Computed values

Formula  Symmetry  System  Method  Remark  Result
surface reaction SiCl4(a) → SiCl3(a) + Cl(a) on the Si termination of Mo3Si(110) in the presence of 8.9 preadsorbed Si atoms per nm²  -  1.35 nm² cell  r2SCAN+rVV10//rev-vdW-DF2  the same calculation in rev-vdW-DF2 missed its lab check on clean surfaces' barriers  activation barrier from the adsorbed reactant 1.22 eV; energy of the transition state relative to the gas-phase reactant 0.73 eV
single-layer MoS2 nanosheet  -  one impact of a neutral 50 eV Ar atom, incident at 75° from the normal, on a line that passes 1.74 Å from S at the top and 1.81 Å from S at the top, slab at 0 K, depths below the host's highest atom, negative above it  r2SCAN molecular dynamics  one trajectory, not a mean  depth of the projectile (at 0.8 fs) -3.49 Å; depth of the projectile (at 5 fs) -3.33 Å; depth of the projectile (at 9.2 fs) -3.16 Å; depth of the projectile (at 13.4 fs) -2.99 Å; depth of the projectile (at 17.6 fs) -2.82 Å; depth of the projectile (at 21.8 fs) -2.66 Å
Ge-doped InSb (F-43m, 4.5×10²⁰ cm⁻³, 3.12% of Sb sites substituted)  -  periodic array of neutral dopants, at the undoped r2SCAN+rVV10 lattice, no spin-orbit coupling  TASK on r2SCAN geometries  not checked against measurements  band velocity relative to the undoped band's (corrected for the array's band folding, at the Fermi surface) 1; spectral weight kept by the unfolded band (at the Fermi surface) 98 %; share of the band on Ge (at the Fermi surface) 2.9 %; share of the band on the replaced atom before doping (at the Fermi surface) 2.5 %
monoclinic ZrO2  P21/c  N on O's site next to N on O's site, charge +1, spin 1/2, on the O site with 3 Zr at a mean 2.09 Å and the O site with 3 Zr at a mean 2.09 Å, about C1 symmetry, nucleus: Zr with 6 O at 2.09 to 2.27 Å and 1 N at 2.22 Å, 3.03 Å from the atom with the most spin  DD-PBE0 on HSE06 geometries  the isotropic part lacks core polarization  axial ⁹¹Zr hyperfine coupling b (A∥ = a + 2b) -6.35 MHz
SiCl2I* → SiCl2* + I* on the Sc/Si-terminated ScSi(010) surface (lattice constants c < a < b)  -  -  r2SCAN+rVV10//rev-vdW-DF2  the same calculation in rev-vdW-DF2 missed its lab check; further bonds break past the saddle  activation barrier from the adsorbed reactant 0.14 eV
Al7BN8  #8  Pt interstitial, an ordered alloy, with the pure elements as reservoirs  HSE06  a lower state may be missing; a hybrid suits this metal reservoir poorly; not checked against measurements  formation energy with Fermi level at valence band top (charge -2) 12.28 eV
low-density amorphous form of SiO2  -  one NO molecule, at one cell's bottleneck, in a ring of 9 Si and 9 O atoms, centred 2.59 Å from the nearest atom of the undisturbed glass, closest contact O to O 2.72 Å, at the transition state  r2SCAN+rVV10  the glass is a bond-switching model; the search can miss sites where the gas takes an electron or reacts  harmonic wavenumber of the guest with the glass held still (highest mode) 1990 cm-1; harmonic wavenumber of the guest with the glass held still (2nd highest mode) 180 cm-1; harmonic wavenumber of the guest with the glass held still (3rd highest mode) 110 cm-1; harmonic wavenumber of the guest with the glass held still (4th highest mode) 60 cm-1
the aqueous cleavage of the Nb-N bond of NbO(OH)2-NHNbO(OH)2 (a cluster model of the oxidised surface of a nitride of Nb) by H2O2 (keeping its O-O bond)  -  3 further explicit waters, etchant at 1 mol/L, a path on which the metal first binds the new group  r2SCAN-D4/SMD//B3LYP-D4  this method missed its lab check; includes the metal's uptake of water; the metal may hold too few waters; forms with a further bridge, which can be much lower, were left out  Gibbs energy of the first intermediate relative to the separated reactants (with the bond whole and a new group other than water on the metal, 25 °C) -76.4 kJ/mol; Gibbs energy of the second transition state relative to the separated reactants (H transfer, 25 °C) -73.3 kJ/mol; Gibbs energy of the second intermediate relative to the separated reactants (with the bond whole and a new group other than water on the metal, 25 °C) -83.3 kJ/mol; Gibbs energy of the third transition state relative to the separated reactants (Nb-N breaks and H transfer, 25 °C) -77.4 kJ/mol
amorphous InGaZnO4 (cooled at 3 K/ps)  -  O atom (bonded to 1 Ga and 3 Zn; 2.91 Å from the defect) at an O vacancy holding one H (charge -1; as H on metal; the missing O was bonded to 2 Ga and 2 Zn; nearest metals Ga at 1.6 Å, Zn at 1.7 Å, Zn at 2.0 Å, Ga at 2.5 Å and Zn at 3.4 Å)  HSE06 on r2SCAN geometries  such values missed their lab check; a learned potential made the glass; it may ionize in a larger cell; metals trap two of the electrons, and in HSE06 such forms are almost never as stable as charge +1  quadrupole coupling C_Q of ¹⁷O -3.85 MHz
rutile TiO2  #136  Mo atom occupying a Ti lattice site, net spin 1 μB at charge +1 and 2 μB at charge 0  HISS  depends on the cell's size; from an extrapolated curve; such barriers missed their lab check, and real ones can be far lower  classical capture barrier from the configuration-coordinate curves (electron capture at charge +1) 0.02 eV
HfZrO4  Pc  F on O's site next to Sr on Hf's site, polar orthorhombic phase, Hf and Zr in alternate (001) planes, charge 0, spin 1/2, on the O site with 2 Hf and 1 Zr at a mean 2.11 Å, about C1 symmetry, nucleus: Sr with 1 F at 2.25 Å and 7 O at 2.31 to 3.13 Å, part of the defect, 4.67 Å from the atom with the most spin  HSE06  this charge is never the stable one; the defect's images may have set the spin's place; the isotropic part lacks core polarization  principal ⁸⁷Sr hyperfine value (smallest in size) -1.65 MHz; principal ⁸⁷Sr hyperfine value (middle in size) -1.66 MHz; principal ⁸⁷Sr hyperfine value (largest in size) -9.26 MHz
diamond cubic Si  #227  substitutional Ag, charge +1, spin 1, about Cs symmetry, nucleus: Si with 3 Si at 2.33 to 2.35 Å and 1 Ag at 2.49 Å, with the most spin  r2SCAN on HSE06 geometries  the ground state is unsure  net spin on the atom (in its Voronoi cell) 0.297 electrons
amorphous indium zinc oxide with an atomic In:Zn ratio of 1:2  -  Zn atom (bonded to 4 O; 3.36 Å from the defect) at interstitial H (charge -1; as a hydroxyl; nearest metals Zn at 2.7 Å, In at 2.7 Å, Zn at 2.8 Å, Zn at 3.1 Å and Zn at 3.1 Å)  r²SCAN  such values missed their lab check; a learned potential made the glass; it may ionize in a larger cell; metals trap two of the electrons, and in HSE06 such forms are almost never as stable as charge +1; includes a lasting rearrangement of the glass  quadrupole coupling C_Q of ⁶⁷Zn 17.2 MHz; field-gradient asymmetry η 0.20
aminated m-HfO2(001) with 3.8 bridging NH2/nm² and 3.8 bridging OH/nm²  -  reacted NF3 (split into F2N (on N) and F (on Hf)), coverage 0.95 per nm²  r2SCAN on r2SCAN+rVV10 geometries  the surface is metastable, as it has a lower form; other products may be lower  shift of the vacuum level by the adsorbate (relative to the adsorbate-free surface) 0.46 eV
zinc-blende GaAs  #216  Ga–vacancy complex (Ga_{As}–v_{As}), net spin 1 μB at charge -2 and 0 μB at charge -3, in a metastable form at charge -2  r²SCAN  one charge is never the lowest (negative U); the same atoms are lower as another defect; such values missed their lab check  emission width at 0 K (hole capture at charge -3) 0.09 eV
interstitial O near the interface of amorphous Al2O3 on monolayer MoS2  -  2.1 Å into the amorphous Al2O3 from interface 1, bonded to 1 Al + 1 O at charge +2, bonded to 2 Al + 1 H at charge -2  HSE06+D3(BJ)  one site in one model; the defect moves or rebonds away from this site; this method missed its lab check  isotropic O-17 hyperfine coupling of the atom with the most spin (charge state -1) -51.0 MHz
the reaction CH3OH* → CH2OH* + H* on Ru(0001) precovered with 3.1 Me-amd per nm²  -  1.59 nm² cell, Me-amd: N,N'-dimethylacetamidinate  harmonic transition-state theory on r2SCAN+rVV10//rev-vdW-DF2  the same calculation in rev-vdW-DF2 missed its lab check on clean surfaces' barriers  log10 of the forward rate constant in s⁻¹ (200 °C) 5.2; log10 of the forward rate constant in s⁻¹ (300 °C) 6.1; log10 of the forward rate constant in s⁻¹ (400 °C) 6.7; log10 of the backward rate constant in s⁻¹ (300 °C, per site at unit coverages) 3.2; log10 of the reaction probability per collision from the gas (300 °C, if the layer doesn't block it) -6.4
a single Ag adatom on Nb(100)  -  -  RPBE  the same calculation in r2SCAN+rVV10 missed its lab check on metal adatoms  adsorption energy from the free atom (negative if bound) -2.404 eV
precursor complex in the gas-phase ligand metathesis of CoCl2 with SiH2I2 giving CoClI and SiH2ClI  -  quartet  ωB97X-D3(BJ)  -  Si-Cl distance (bond that the reaction forms) 3.61 Å; Si-Cl Mayer bond order (bond that the reaction forms) 0.04
aqueous half-reaction [WO2Cl2(OH)2]²⁻ + e⁻ ⇌ [WO3Cl2]³⁻ + H2O  -  -  LC-ωPBE-D3(BJ)/SMD//B3LYP-D4 with no outer waters and a literature proton hydration energy  the same calculation in ωB97M-V/SMD missed its lab check; the method's mean absolute error on like measurements is 0.44 V  standard reduction potential vs SHE -2.39 V
dissociation of adsorbed Mo(CO)6 into adsorbed Mo(CO)5 and CO on the Si-terminated (112) surface of tetragonal MoSi2 carrying 4.8 H atoms per nm²  -  1.65 nm² cell  rev-vdW-DF2  this method missed its lab check on clean surfaces' barriers; any barrier to entering the layer is left out  energy of the transition state relative to the gas-phase reactant 0.20 eV
TaAl3  #139  D022 structure, in compression along [110], other stresses relaxed  RPBE  past the first instability in r2SCAN  true compressive stress (at 26% compressive strain) 245.0 GPa; true compressive stress (at 28% compressive strain) 289.4 GPa; true compressive stress (at 30% compressive strain) 338.7 GPa
amorphous indium zinc oxide with an atomic In:Zn ratio of 1:3  -  Zn atom (bonded to 4 O; 3.61 Å from the defect) at interstitial H (charge +1; as a hydroxyl; nearest metals Zn at 2.4 Å, Zn at 2.4 Å, Zn at 2.6 Å, In at 2.6 Å and In at 2.9 Å)  HSE06 on r2SCAN geometries  such values missed their lab check; a learned potential made the glass  quadrupole coupling C_Q of ⁶⁷Zn 23.7 MHz
unsupported (-111) nanosheet comprising 6 cationic layers of m-ZrO2 (P21/c)  -  bare, doped with 1 Nb for Zr and 1 N for O per 44 Å² cell, dopants in the second cation layer  LDA on r2SCAN+rVV10 geometries  not checked against measurements  solution energy (taking up monoclinic NbON and giving off monoclinic ZrO2) 0.430 eV per Nb; change on doping in the vacuum-level step (face near the dopants minus far face) 0.12 eV